Calculated properties

Within GGA-PBEsol, Ti3NbC4 [Pmmm] (under biaxial strain of -1.2% in the (001) plane) is found to have an energy difference ΔE with respect to the unstrained lattice of 6.416 meV per atom and an average in-plane stress (σ_xx + σ_yy)/2 (tensile > 0) of -7.679 GPa.